Computed values

orthorhombic NdCoSb3 [Pbcm, #57] by r2SCAN meta-GGA → states at the Fermi level per eV per atom of its element (Nd 5d) 0.32, states at the Fermi level per eV per atom of its element (Co 3d) 0.87, states at the Fermi level per eV per atom of its element (Sb 5s) 0.033, states at the Fermi level per eV per atom of its element (Sb 5p) 0.26
tetragonal BaNiIn3 [I4mm, #107] by r2SCAN meta-GGA → states at the Fermi level per eV per atom of its element (Ba 5d) 0.62, states at the Fermi level per eV per atom of its element (Ni 3d) 0.71, states at the Fermi level per eV per atom of its element (In 5s) 0.057, states at the Fermi level per eV per atom of its element (In 5p) 0.45
Ni2Sb3 [R-3c] by r2SCAN meta-GGA → states at the Fermi level per eV per atom of its element (Ni 3d) 0.47, states at the Fermi level per eV per atom of its element (Sb 5s) 0.072, states at the Fermi level per eV per atom of its element (Sb 5p) 0.37
Hf3NbAl8 [R3m] by r2SCAN meta-GGA → states at the Fermi level per eV per atom of its element (Hf 5d) 0.83, states at the Fermi level per eV per atom of its element (Nb 4d) 1.17, states at the Fermi level per eV per atom of its element (Al 3p) 0.11
Ni6InTe2 [I4mm] by r2SCAN meta-GGA → states at the Fermi level per eV per atom of its element (Ni 3d) 0.59, states at the Fermi level per eV per atom of its element (In 5s) 0.040, states at the Fermi level per eV per atom of its element (In 5p) 0.11, states at the Fermi level per eV per atom of its element (Te 5s) 0.018, states at the Fermi level per eV per atom of its element (Te 5p) 0.38
monoclinic Y4NiAl [P21/m, #11] by r2SCAN meta-GGA → states at the Fermi level per eV per atom of its element (Y 4d) 0.83, states at the Fermi level per eV per atom of its element (Ni 3d) 0.33, states at the Fermi level per eV per atom of its element (Al 3p) 0.54
LiTa4O8 [Cm] by r2SCAN meta-GGA → states at the Fermi level per eV per atom of its element (Ta 5d) 0.31, states at the Fermi level per eV per atom of its element (O 2p) 0.032
ErOs2Si2 [I4/mmm] by r2SCAN meta-GGA → states at the Fermi level per eV per atom of its element (Er 5d) 0.57, states at the Fermi level per eV per atom of its element (Os 5d) 0.70, states at the Fermi level per eV per atom of its element (Si 3p) 0.14
hexagonal GdPd2Cd [P63/mmc, #194] by r2SCAN meta-GGA → states at the Fermi level per eV per atom of its element (Gd 5d) 0.73, states at the Fermi level per eV per atom of its element (Gd 4f) 0.027, states at the Fermi level per eV per atom of its element (Pd 4d) 0.12, states at the Fermi level per eV per atom of its element (Cd 4d) 0.010
orthorhombic TaVPt2 [Cmmm, #65] by r2SCAN meta-GGA → states at the Fermi level per eV per atom of its element (Ta 5d) 0.64, states at the Fermi level per eV per atom of its element (V 3d) 0.79, states at the Fermi level per eV per atom of its element (Pt 5d) 0.23
trigonal Mg3Cu8In [P3m1, #156] by r2SCAN meta-GGA → states at the Fermi level per eV per atom of its element (Cu 3d) 0.10, states at the Fermi level per eV per atom of its element (In 5s) 0.066, states at the Fermi level per eV per atom of its element (In 5p) 0.83
tetragonal Cu2Si [I41/amd, #141] by r2SCAN meta-GGA → states at the Fermi level per eV per atom of its element (Cu 3d) 0.091, states at the Fermi level per eV per atom of its element (Si 3p) 0.30